When Al in place of Hf at the 180° domain wall on (110) in polar orthorhombic (Pca21) Hf0.5Zr0.5O2 (with the tetragonal pattern reversed and the polar layers in register, cations ordered in planes that alternate along c, charge -1, defect at (0.5, 0.5, 0) of the non-polar parent's cell, one defect per 74 Å² of wall) is calculated with r²SCAN+rVV10 (remark: not checked against measurements; uncorrected for its images' field, which can attract the wall), the Eb to the domain wall (positive if attractive) is 0.156 eV and the magnitude of ΔE between the domains on either side of the wall is 0.000 eV.
We ran optB88-vdW//rev-vdW-DF2 on CH₂C(CH₂)NC(CH₃)NC(CH₂)CH₂* -> CH₂C(CH)NC(CH₃)NC(CH₂)CH₂* + H* on δ-Ni₂Si(100) with Ni termination, in the b < a < c setting (remark: the same calculation in rev-vdW-DF2 missed its lab check) and found that its forward barrier Ea,fwd, referenced to the adsorbed reactant is 0.92 eV.
We ran RPBE + transition-state theory with r²SCAN vibrations on the point defect Va(Hf) in HfAl (space group #63) (remark: the same calculation in r2SCAN missed its lab check on diffusion in compounds; a lower path may exist) and found that its log10(D_defect,b / cm² s⁻¹) at 300 °C is -18.9.
We ran DD-r²SCAN on the point defect Ir(Ga) in InGaZnO₄ (indium gallium zinc oxide) (space group #10) (with its cations ordered, net spin 0 μB at charge +2 and 1 μB at charge +1) (remark: a lower electronic state was found; such values missed their lab check) and found that its Franck–Condon relaxation energy in charge state +2 after a vertical transition from charge state +1 is 1.23 eV, its mean number of phonons emitted (Huang–Rhys factor) on relaxing in charge state +2 from the charge +1 geometry is 35, its effective vibrational energy ħΩ of the charge +2 state along the +2/+1 configuration coordinate is 31 meV, its Franck–Condon relaxation energy in charge state +1 after a vertical transition from charge state +2 is 1.36 eV, its mean number of phonons emitted (Huang–Rhys factor) on relaxing in charge state +1 from the charge +2 geometry is 37 and its effective vibrational energy ħΩ of the charge +1 state along the +2/+1 configuration coordinate is 33 meV.
When substitutional Cu on Sc sites at the Al₃Sc(111)/TiN(111) interface (N-terminated TiN) (one solute atom per 0.87 nm², matched at 1:4 surface cells, rotated by 0°, TiN strained by -3.4% and -3.4%) is calculated with r2SCAN (remark: this method missed its lab check; an idealized interface, with no sites tried inside the TiN; the conductor would break within itself first), the Rice-Wang ΔW_sep per solute, solute retained on the cleaved Al₃Sc surface (< 0 embrittling) is -0.05 eV and the solute-induced change in the work of separation per unit area, with the solute left on the Al₃Sc fracture surface is -0.01 J/m2.
We ran DD-r²SCAN + one-dimensional multiphonon theory with HSE06 coupling on the F(O)–Va(O) pair in baddeleyite-type hafnium(IV) oxide (on the O site with 4 Hf neighbours at a mean 2.20 Å and the O site with 3 Hf neighbours at a mean 2.08 Å, net spin 0 μB at charge -1 and 1 μB at charge -2) (remark: a lower electronic state was found; from an extrapolated curve; such values missed their lab check badly, and real capture can be far faster) and found that its direct multiphonon electron capture cross-section at 300 K, charge state -1 is 4.8e-16 cm².
We ran transition-state theory on rev-vdW-DF2//r²SCAN+rVV10 on dichlorobis(cyclopentadienyl)hafnium adsorbed on amorphous Al2O3 with 7.2 OH per nm² (1.11 nm² cell) (remark: not checked against measurements; one patch of a glass that a learned potential made; the slab has a lower form) and found that its Arrhenius activation energy of molecular desorption at 250 °C is 1.08 eV, its log10 of the rate coefficient for molecular desorption in s⁻¹ at 150 °C is 5.6, its log10 of the rate coefficient for molecular desorption in s⁻¹ at 250 °C is 8.1, its log10 of the rate coefficient for molecular desorption in s⁻¹ at 350 °C is 9.8 and its log10 of the rate coefficient for molecular desorption in s⁻¹ at 450 °C is 10.9.
When the band of the symmetric C-H stretch of CH3 bonded to C (3 modes per cell) at the reacting site after the step Si-H* + Hf(NEtMe)4 → Si-Hf(NEtMe)3* + HNEtMe on Si(111), with one H on each top Si atom (1.2 nm² cell) is calculated with PBEsol (remark: the product may have lower forms), the avg. bond length (stretching bonds) is 1.103 angstrom.